{"formula": "Os₂SrF₁₁", "sg": "#140", "xc": "r2SCAN", "absolute value of the nuclear quadrupole coupling constant of osmium [MHz]": 369, "highest Os NQR frequency [MHz]": 211}
{"formula": "AlAu₂Pd₅", "sg": "#139", "xc": "r2SCAN", "EFG Vzz (Au) [×10²¹ V/m²]": 2.26, "asymmetry parameter of the electric field gradient at Au": 0.00, "absolute value of the nuclear quadrupole coupling constant of gold [MHz]": 29.9, "highest Au NQR frequency [MHz]": 14.9}
{"formula": "K(110) on HfSi(210) (FeB structure)", "xc": "r2SCAN+rVV10", "W_adh (upper limit 2 × metal surface energy) [J m-2]": 0.31}
{"formula": "NbGe2 on H-terminated diamond(001)", "xc": "r2SCAN", "specific interfacial energy [J m-2]": 1.59}
{"formula": "AuSbS₂", "sg": "#2", "xc": "r2SCAN+rVV10", "EFG Vzz (Au) [×10²¹ V/m²]": -48.2, "asymmetry parameter of the electric field gradient at Au": 0.27, "absolute value of the nuclear quadrupole coupling constant of gold [MHz]": 638, "highest Au NQR frequency [MHz]": 323}
{"formula": "In₆PtGe₂O₉", "sg": "#225", "case": "indium-on-platinum antisite, in the growth environment that most promotes this defect", "xc": "r2SCAN with HSE06 band edges", "defect formation energy ΔHD,q (q = +3, EF = EV) [eV]": -1.35, "defect formation energy ΔHD,q (q = +2, EF = EV) [eV]": -0.06}
{"formula": "In₂Ir₄CaGe₄", "sg": "#121", "case": "193Ir Mössbauer spectrum", "xc": "r2SCAN", "nuclear quadrupole splitting of Ir [mm/s]": -2.50, "EFG Vzz (Ir) [×10²¹ V/m²]": -15.8, "asymmetry parameter of the electric field gradient at Ir": 0.39}
{"formula": "YAsTe", "sg": "#62", "xc": "HSE06+SOC", "undoped thermopower at 300 K with ∇T along a [uV/K]": 42, "undoped thermopower at 600 K with ∇T along a [uV/K]": 61, "undoped thermopower at 900 K with ∇T along a [uV/K]": 77, "undoped c-axis Seebeck coefficient at 300 K [uV/K]": 1, "undoped c-axis Seebeck coefficient at 600 K [uV/K]": -9, "undoped c-axis Seebeck coefficient at 900 K [uV/K]": -19}